Computed values

r2SCAN predicts that Ti₂O₃F₂ (C2/c, monoclinic) (temperature: 300, carriers: holes, doping: 19) has a second-best-axis μp at room temperature computed with AMSET of 16 cm2/V·s, a polar optical phonon (POP) fraction of intrinsic hole scattering at room temperature of 95 %, an intrinsic hole–polar-phonon scattering rate at room temperature of 46.3 per ps, a μh (p = 10¹⁹ cm⁻³, 300 K, AMSET) of 15 cm2/V·s, an AMSET electrical conductivity at room temperature for a hole concentration of 10¹⁹ cm⁻³ of 25 S/cm and a maximum p-type power factor along the best axis at room temperature from AMSET of 16.1 μW/(cm K²).
r2SCAN gives ScAgSe₂ (P3̄m1, trigonal) (temperature: 300, carriers: holes, doping: 19) a second-best-axis μp at room temperature computed with AMSET of 114 cm2/V·s, a polar optical phonon (POP) fraction of intrinsic hole scattering at room temperature of 98 %, an intrinsic hole–polar-phonon scattering rate at room temperature of 54.7 per ps, a μh (p = 10¹⁹ cm⁻³, 300 K, AMSET) of 66 cm2/V·s, an AMSET electrical conductivity at room temperature for a hole concentration of 10¹⁹ cm⁻³ of 106 S/cm and a maximum p-type power factor along the best axis at room temperature from AMSET of 3.3 μW/(cm K²).
r2SCAN predicts that Si₃As₂S₃ (Imm2, orthorhombic) (temperature: 300, carriers: holes, doping: 19) has a second-best-axis μp at room temperature computed with AMSET of 76 cm2/V·s, a polar optical phonon (POP) fraction of intrinsic hole scattering at room temperature of 86 %, an intrinsic hole–polar-phonon scattering rate at room temperature of 23.4 per ps, a μh (p = 10¹⁹ cm⁻³, 300 K, AMSET) of 105 cm2/V·s, an AMSET electrical conductivity at room temperature for a hole concentration of 10¹⁹ cm⁻³ of 169 S/cm and a maximum p-type power factor along the best axis at room temperature from AMSET of 27.4 μW/(cm K²).
r2SCAN gives HfOS (P213) (temperature: 300, carriers: holes, doping: 19) a second-best-axis μp at room temperature computed with AMSET of 35 cm2/V·s, a polar optical phonon (POP) fraction of intrinsic hole scattering at room temperature of 91 %, an intrinsic hole–polar-phonon scattering rate at room temperature of 39.7 per ps, a μh (p = 10¹⁹ cm⁻³, 300 K, AMSET) of 38 cm2/V·s, an AMSET electrical conductivity at room temperature for a hole concentration of 10¹⁹ cm⁻³ of 60 S/cm and a maximum p-type power factor along the best axis at room temperature from AMSET of 21.9 μW/(cm K²).